Calculated properties

- Pt (111)/ScAl3 (111): r2SCAN+rVV10 work of separation 4.67 J/m², shortest distance across 2.36 Å, contact potential 1.49 eV
- LaRh2 (110)/Li2S (110), coincidence cell 2: r2SCAN+rVV10 (remark: this method failed a lab check: work of separation) work of separation 1.53 J/m²
- YRh2 (110)/Ba3SiO5 (112): r2SCAN+rVV10 (remark: this method failed a lab check: work of separation) work of separation 1.54 J/m²
- P4/nmm TaMoN(001) on F-43m CdTe(100): r2SCAN+rVV10 (remark: this method failed a lab check: work of separation) work of separation 0.668 J/m²
- Al (100)/YMg (100): r2SCAN+rVV10 work of separation 2.32 J/m², shortest distance across 2.83 Å, contact potential 1.36 eV
- RbDyO2 (0001)/InGaSb2 (112) [zincblende (110)]: r2SCAN+rVV10 work of separation 0.289 J/m², shortest distance across 3.70 Å, interface dipole -2.37 eV
- K3OI (100)/monoclinic BiVO4 (010): r2SCAN+rVV10 work of separation 1.69 J/m², shortest distance across 2.14 Å, interface dipole -4.35 eV
- P-3m1 SrMg2Bi2(0001) on Pnnm CaBr2(110): r2SCAN+rVV10 work of separation 0.261 J/m², shortest distance across 2.70 Å, interface dipole 0.283 eV
- Al (110)/Sc2Te3 (001): r2SCAN+rVV10 (remark: this method failed a lab check: work of separation) work of separation 0.652 J/m²
- Ag (111)/Ba3P2O8 (0001): r2SCAN+rVV10 (remark: this method failed a lab check: work of separation) work of separation 0.430 J/m²
- InGaAs2 (100) [zincblende (110)]/tetragonal BaTiO3 (100): r2SCAN+rVV10 work of separation 0.699 J/m², shortest distance across 2.25 Å, interface dipole 0.0363 eV
- P-6m2 NbN(10-12) on Fm-3m CaO(100): r2SCAN+rVV10 (remark: this method failed a lab check: work of separation) work of separation 1.55 J/m²
- Sn (100)/CrO2 (110): r2SCAN+rVV10 work of separation 1.96 J/m², shortest distance across 2.13 Å, contact potential -2.05 eV
- Pm-3m ScPt3(110) on P61 In2Se3(10-10): r2SCAN+rVV10 (remark: this method failed a lab check: work of separation) work of separation 2.21 J/m²
- hexagonal CdS (10-10)/AlAs (111)A: r2SCAN+rVV10 work of separation 1.22 J/m², shortest distance across 2.24 Å, interface dipole 0.600 eV
- hexagonal Co (10-11)/BeSiN2 (010): r2SCAN+rVV10 (remark: this method failed a lab check: work of separation) work of separation 2.61 J/m²
- ZrGeO4 (112)/RbDyO2 (0001): r2SCAN+rVV10 work of separation 0.364 J/m², shortest distance across 2.91 Å, interface dipole 2.40 eV
- As (0001)/Nb21S8 (100): r2SCAN+rVV10 work of separation 1.94 J/m², shortest distance across 2.54 Å, contact potential 0.681 eV
- TiO2-terminated cubic perovskite-type BaTiO3 (001) with a Pb (001) overlayer: r2SCAN+rVV10 (remark: this method failed a lab check: a work of adhesion's change between two substrates) work of separation 0.610 J/m², work of adhesion (at most twice the metal's surface energy) 0.607 J/m², contact angle 72.4 degrees
- P6222 NbGe2(10-10) on P-1 HfZrO4(101) [baddeleyite (-101)]: r2SCAN+rVV10 (remark: this method failed a lab check: work of separation) work of separation 1.73 J/m²
- ErSb (100)/bcc W (110): r2SCAN+rVV10 work of separation 2.63 J/m², shortest distance across 2.71 Å, contact potential -0.838 eV
- CuAl2 (110)/TiCoSb (110): r2SCAN+rVV10 (remark: this method failed a lab check: work of separation) work of separation 2.33 J/m²
- GaS (0001)/PbSe (100): r2SCAN+rVV10 work of separation 0.305 J/m², shortest distance across 3.58 Å, interface dipole -0.0664 eV
- I4/mmm Y2BiO2(103) on P63/mmc Mg(10-10): r2SCAN+rVV10 work of separation 1.09 J/m², shortest distance across 1.97 Å, contact potential 0.228 eV
- P63/mmc Nd(0001) on Fddd RuAl2(111): r2SCAN+rVV10 (remark: this method failed a lab check: work of separation) work of separation 2.57 J/m²
- ZrMo2 (100)/Hf5Al3N (10-10): r2SCAN+rVV10 work of separation 4.17 J/m², shortest distance across 2.52 Å, contact potential -0.791 eV
- Pca21 ZrO2(110) on P2/c MgWO4(110): r2SCAN+rVV10 work of separation 3.05 J/m², shortest distance across 1.95 Å, interface dipole -0.973 eV
- ZnO (11-20)/Mg3P2O8 (011): r2SCAN+rVV10 work of separation 0.771 J/m², shortest distance across 1.99 Å, interface dipole -0.536 eV
- LaPd3 (111)/Ti6O (0001): r2SCAN+rVV10 work of separation 3.70 J/m², shortest distance across 2.71 Å, contact potential -0.984 eV
- CaNb2O4 (010)/PtS (110): r2SCAN+rVV10 work of separation 1.70 J/m², shortest distance across 2.24 Å, interface dipole -2.64 eV
- P21/c Ba2Bi2O5(10-1) on Fm-3m PbSe(111): r2SCAN+rVV10 work of separation 0.676 J/m², shortest distance across 2.33 Å, interface dipole -1.63 eV
- Pnma PtSi(011) on I4/mmm MoSi2(101): r2SCAN+rVV10 work of separation 2.51 J/m², shortest distance across 2.23 Å, contact potential -0.0988 eV